Task: estimate the DFT (PBEsol) result for the band of the wag of CH2 bonded to C and Si (mixed with the rock of CH3 bonded to C; one mode per cell) at the reacting site after the step O-H* + Si(nPr)(OMe)3 → O-Si(nPr)(OMe)2* + MeOH on a-SiO₂ terminated by OH at an areal density of 4.1 nm⁻² (1.5 nm² cell) (remark: such values missed their lab check in r2SCAN+rVV10; one small patch, and a learned potential made the glass; the product may have lower forms).
Answer: harmonic wavenumber 1182 cm-1

Task: estimate the RPBE at r²SCAN's lattice result for interstitial O in beta-Si3N4 [P63/m] (charge +1, C1 symmetry, local vibrational mode: the only one, mainly a stretch of N-O).
Answer: harmonic wavenumber 1224 cm-1